DFT results

formula  space group  functional  remark  result
trigonal TiMo2Se4S2  P3m1  HSE06+SOC  -  intrinsic Seebeck coefficient along the c axis at 300 K 122 uV/K; intrinsic Seebeck coefficient along the c axis at 600 K 74 uV/K; intrinsic Seebeck coefficient along the c axis at 900 K 174 uV/K
monoclinic C7H2Ag2O6  C2/c  r2SCAN+SOC  -  intrinsic thermopower along the third most conductive direction at 900 K 377 uV/K
Bi2Ge3Te6  R3m  HSE06+SOC  -  Seebeck tensor component S_aa at 600 K without doping -13 uV/K; Seebeck tensor component S_aa at 900 K without doping -16 uV/K; intrinsic Seebeck coefficient along the c axis at 300 K -77 uV/K; intrinsic Seebeck coefficient along the c axis at 600 K -64 uV/K; intrinsic Seebeck coefficient along the c axis at 900 K -54 uV/K
orthorhombic SrSn4Te5  Immm  r2SCAN+SOC  The undoped crystal's own electrons and holes change the coefficient by 10 μV/K or more up to 10¹⁸ per cm³ at 600 K and up to 10¹⁹ at 900 K, and the second set's often at heavier doping and lower temperature too. Those values hang on the gap, and on giving electrons and holes the same relaxation time. r2SCAN usually makes a gap too narrow. HSE06 gives these bands a gap of 0.48 eV  intrinsic Seebeck coefficient along the c axis at 900 K 3 uV/K
BaAgNbS4  P21/m  r2SCAN+SOC  -  S (undoped, 900 K) 346 uV/K
trigonal Bi4SnTe7  P-3m1  r2SCAN+SOC  The undoped crystal's own electrons and holes change the coefficient by 10 μV/K or more up to 10¹⁹ per cm³ at 300 K, up to 10²⁰ at 600 K and up to 10²⁰ at 900 K, and the second set's often at heavier doping and lower temperature too. Those values, of which some even have their sign reversed, hang on the gap, and on giving electrons and holes the same relaxation time. r2SCAN usually makes a gap too narrow. HSE06 gives these bands a gap of 0.06 eV  Seebeck tensor component S_aa at 600 K without doping -16 uV/K; Seebeck tensor component S_aa at 900 K without doping -44 uV/K; intrinsic Seebeck coefficient along the c axis at 300 K 292 uV/K; intrinsic Seebeck coefficient along the c axis at 600 K 224 uV/K; intrinsic Seebeck coefficient along the c axis at 900 K 145 uV/K
triclinic Sb3SeS3  P-1  HSE06+SOC  -  undoped Seebeck coefficient along the best-conducting direction at 300 K -3 uV/K
orthorhombic SrCa3Si2  Pmc2_1  r2SCAN+SOC  The undoped crystal's own electrons and holes change the coefficient by 10 μV/K or more up to 10¹⁸ per cm³ at 600 K and up to 10¹⁹ at 900 K, and the second set's often at heavier doping and lower temperature too. Those values, of which some even have their sign reversed, hang on the gap, and on giving electrons and holes the same relaxation time. r2SCAN usually makes a gap too narrow. HSE06 gives these bands a gap of 0.81 eV  Seebeck tensor component S_aa at 300 K without doping -1038 uV/K; thermopower S (undoped, b direction, 300 K) -816 uV/K
orthorhombic thallium lead triiodide  Cmcm  HSE06+SOC  -  S (undoped, 900 K) -684 uV/K
orthorhombic BaIrIn4  Pmma  HSE06+SOC  -  S (undoped, 300 K) 4 uV/K; S (undoped, 600 K) 9 uV/K
tetragonal Sr3BN3  P4/mmm  HSE06+SOC  -  S (undoped, 600 K) -462 uV/K
CaRhIn4  Pmma  HSE06+SOC  -  Seebeck tensor component S_aa at 600 K without doping 1 uV/K; Seebeck tensor component S_aa at 900 K without doping 2 uV/K; thermopower S (undoped, b direction, 600 K) 4 uV/K; thermopower S (undoped, b direction, 900 K) 6 uV/K
Be2Si2AsP3  C2  r2SCAN+SOC  -  undoped Seebeck coefficient along the best-conducting direction at 600 K -173 uV/K; thermoelectric power of the undoped crystal along its second-best conducting axis at 600 K 119 uV/K; intrinsic thermopower along the third most conductive direction at 600 K 89 uV/K
triclinic CaLa4Cu6S10  P-1  r2SCAN+SOC  -  thermoelectric power of the undoped crystal along its second-best conducting axis at 900 K -63 uV/K
monoclinic Ba3Si2As4  C2/c  r2SCAN+SOC  The undoped crystal's own electrons and holes change the coefficient by 10 μV/K or more up to 10¹⁹ per cm³ at 900 K, and the second set's often at heavier doping and lower temperature too. Those values hang on the gap, and on giving electrons and holes the same relaxation time. r2SCAN usually makes a gap too narrow. HSE06 gives these bands a gap of 1.32 eV  intrinsic thermopower along the third most conductive direction at 600 K 47 uV/K; intrinsic thermopower along the third most conductive direction at 900 K -95 uV/K
orthorhombic Sr2AuN  Cmcm  r2SCAN+SOC  The undoped crystal's own electrons and holes change the coefficient by 10 μV/K or more up to 10²⁰ per cm³ at 300 K, up to 10²⁰ at 600 K and up to 10²¹ at 900 K, and the second set's often at heavier doping and lower temperature too. Those values, of which some even have their sign reversed, hang on the gap, and on giving electrons and holes the same relaxation time. r2SCAN can close a real gap  thermopower S (undoped, b direction, 900 K) -18 uV/K
orthorhombic SiP2  Pbam  r2SCAN+SOC  -  S (undoped, 600 K) -703 uV/K
tetragonal BaSr4Te5  I4/mmm  HSE06+SOC  -  S (undoped, 900 K) -293 uV/K
Y3PO3  C2/m  r2SCAN+SOC  -  intrinsic thermopower along the third most conductive direction at 900 K -67 uV/K
trigonal Ba3SrBi2O9  P-3m1  HSE06+SOC  -  S (undoped, 900 K) -671 uV/K
orthorhombic MgPd2PtO6  Cmmm  HSE06+SOC  -  Seebeck tensor component S_aa at 300 K without doping -422 uV/K; Seebeck tensor component S_aa at 600 K without doping -382 uV/K; Seebeck tensor component S_aa at 900 K without doping -364 uV/K; thermopower S (undoped, b direction, 300 K) -502 uV/K; thermopower S (undoped, b direction, 600 K) -361 uV/K; thermopower S (undoped, b direction, 900 K) -356 uV/K
hexagonal Sc2O2Se  P6_3/mmc  r2SCAN+SOC  -  S (undoped, 600 K) 119 uV/K
orthorhombic TaNiTe5  Cmcm  r2SCAN+SOC  The undoped crystal's own electrons and holes change the coefficient by 10 μV/K or more up to 10²¹ per cm³ at 300 K, up to 10²¹ at 600 K and up to 10²¹ at 900 K, and the second set's often at heavier doping and lower temperature too. Those values, of which some even have their sign reversed, hang on the overlap, and on giving electrons and holes the same relaxation time. r2SCAN can close a real gap. HSE06 gives these bands no gap  Seebeck tensor component S_aa at 300 K without doping 1 uV/K
Ti2TlC MAX phase  -  HSE06+SOC  -  Seebeck tensor component S_aa at 300 K without doping 9 uV/K